F interstitial in amorphous In-Ga-Zn-O (In:Ga:Zn = 3:1:2), charge -1, as a fluoride ion, with F bonded to In at 2.18 Å, Ga at 2.32 Å, In at 2.34 Å, Zn at 2.50 Å / r2SCAN (remark: a learned potential made the glass) / highest harmonic wavenumber of the defect's atoms, with the host held 367 cm-1 / Bader charge of that F -0.81 e
F on O's site in amorphous In-Ga-Zn oxide (In:Ga:Zn = 1:1:4), charge +1, as a fluoride ion, with F bonded to Ga at 1.98 Å, Zn at 2.07 Å, Zn at 2.44 Å / r2SCAN (remark: a learned potential made the glass) / highest harmonic wavenumber of the defect's atoms, with the host held 341 cm-1 / Bader charge of that F -0.79 e
interstitial F in amorphous In-Zn oxide (In:Zn = 2:1), charge -1, as a fluoride ion, with F bonded to Zn at 2.16 Å, In at 2.25 Å, In at 2.35 Å / r2SCAN (remark: a learned potential made the glass) / highest harmonic wavenumber of the defect's atoms, with the host held 306 cm-1 / Bader charge of that F -0.80 e
F dopant at the O site of amorphous In-Zn-O with cation ratio In:Zn = 1:3, charge +1 state, F in the fluoride configuration, nearest neighbours Zn (2.09 Å), Zn (2.11 Å), In (2.16 Å) / r2SCAN (remark: a learned potential made the glass) / highest harmonic wavenumber of the defect's atoms, with the host held 402 cm-1 / Bader charge of that F -0.80 e